Calculated properties

## RbLaW₂O₈ (C2/m)
r²SCAN results
formation energy per atom: -2.77 eV per atom

## Rh₃Te₈ (R3̄)
r²SCAN+rVV10 results
formation energy per atom: -0.41 eV per atom

## rutile NiF₂
r²SCAN+U results
formation energy per atom: -2.31 eV per atom
observed: formation enthalpy = -157.5 kcal/mol (298 K)

## NaZr₂VF₁₁ (C2/m)
r²SCAN+U results
formation energy per atom: -3.74 eV per atom